Compound & Symmetry & System & Theory & Remark & Result \\
\hline
InGa$_2$B$_2$As$_5$ & R3m, no. 160 & Si replacing B (SiB) (site 2 of 2), on 1 of 8 sublattice sites & optB86b-vdW & - & calculated HOMO-LUMO gap 0.000 eV \\
TiIr2In & P4/mmm & - & HSE & doubtful: it includes the strain energy of another functional's geometry & ΔE$_f$ -0.74 eV per atom \\
Ta3Sn & Pm-3n & - & r²SCAN & - & DOS within ~0.4 eV of E$_F$ 0.958 states/eV per atom \\
NbSe$_2$Cl$_2$ & P$\bar{1}$, no. 2 & two-dimensional structure, 1L & PBEsol+DMFT & - & largest paramagnetic-state d-shell local moment at long times 0.000 μ_B; max. instantaneous d moment 1.579 μ_B \\
Sc2Ge3Te6 & Cm & Se substituting for Te (site 3 of 6), 1 in 18 & rVV10 & doubtful: it relaxed to a cell whose proportions differ from the given one's by over 8% & DOS within ~0.4 eV of E$_F$ 0.262 states/eV per atom \\
WAs2 & C2/m & Hf substituting for W, 1 in 12 & HSE & - & substitution energy -1.93 eV \\
Rh$_5$Te$_8$ & P$\bar{3}$m1, no. 164 & P replacing Te (PTe) (3-fold site), on 1 of 16 sublattice sites & GGA-PBEsol & - & DOS within ~0.4 eV of E$_F$ 0.565 states/eV per atom \\
NbV$_2$C (010) surface & Cmcm, no. 63 & d$_{slab}$ = 13.2 Å & PET-OMAD-S (machine-learned potential) & - & specific surface energy 2.64 J/m^2 \\
TiS$_3$ (titanium trisulfide) & P2$_1$/m, no. 11 & Ge replacing S (GeS) (site 2 of 3), on 1 of 24 sublattice sites & r2SCAN+D3(BJ) & - & lattice parameter along the a axis 4.974 Å; cell length b 3.383 Å; unit-cell edge length c 9.010 Å; mean dopant–nearest-neighbour distance 2.235 Å; relative variation of the volume per atom 1.176 % \\
PtCu$_5$ & Cm, no. 8 & - & HISS & - & DOS within ~0.4 eV of E$_F$ 0.247 states/eV per atom \\
NbMo$_3$S$_8$ & Cm, no. 8 & two-dimensional structure, 1L & HSE06+D3(BJ) & - & DOS within ~0.2 eV of E$_F$ 0.172 states/eV per atom \\
Ru4Ag2CuNi5 & Cm & - & GGA-PBEsol & - & atomic volume 12.7 Å^3/atom \\